Computed values

When AgCo2 in P-3m1 is calculated with MACE-MPA-0 (machine-learned potential), the lowest q = 0 optical phonon frequency ν_opt (minus sign if imaginary) is 38.76 1/cm. We ran DFT (LDA) on N5Zr4(100) in I4/m (14.4 Å thick layer) (remark: doubtful: it includes the strain energy of another functional's geometry) and found that its surface energy is 1.67 J/m². We ran DFT-r2SCAN on a neutral vacancy on the Y sublattice in Al2Au2Y in I4/mmm (25 atoms/cell) and found that its avg. 1NN radial relaxation around the defect (+ outward, − inward) is 0.001 Å and its maximum host-atom displacement Δr_max is 0.071 Å. When calcium nitride fluoride(001) in Fd-3m (7.4 Å thick layer) is calculated with r2SCAN+D3(BJ), the ionization energy is 2.94 eV. When Ge2Sn(001) in I41/amd (film thickness: 9.0 Å, termination: H) is calculated with DFT-HSE06, the ionization energy is 4.91 eV. When Zn on the Al site (11-fold site) in Al3Pt2 in P-3m1 (substituted fraction x = 1/27) is calculated with DFT-PBEsol, the density of states N(E) averaged over approximately EF ± 0.4 eV is 0.199 states/eV per atom. We ran TASK on the (100) surface of Co2N in Pnnm (6.3 Å film) and found that its workfunction is 4.15 eV. When Ag on the Cu site in AuCu in P-3m1 (substituted fraction x = 1/18) is calculated with DFT-r2SCAN, the density of states N(E) averaged over approximately EF ± 0.4 eV is 0.300 states/eV per atom. When a film, in (010) orientation, of thallium fluoride (ca. 9 Å thick, outermost thallium exchanged for cesium) is calculated with DFT-r2SCAN, the conduction band minimum below the vacuum level is 0.61 eV. When Sn on the Bi site (site 1 of 3) in Bi4HfZr3 in Pmmn (substituted fraction x = 1/16) is calculated with DFT-r2SCAN, the a is 5.627 Å, the lattice constant b is 11.25 Å, the cell parameter along the c axis is 6.450 Å, the mean dopant–neighbour distance over the 10 closest atoms is 3.252 Å and the relative variation of the volume per atom is -1.321 %. When a neutral vacancy on the Mg sublattice (next to 1 S and 3 Se) in Mg3S2Se5Zn4 in R3m (42 atoms/cell) is calculated with r2SCAN+D3(BJ) (remark: doubtful: the moment doesn't fit the electron count, so bands are partly filled on this k-mesh), the calculated widest band gap in the vicinity of the Fermi level is 1.805 eV and the calculated energy gap between occupied and unoccupied states is 0.000 eV. When In on the Si site (site 4 of 4) in CGe7Si4Sn4 in P1 (substituted fraction x = 1/8) is calculated with DFT-HSE06, the substitution energy E_sub is 0.52 eV.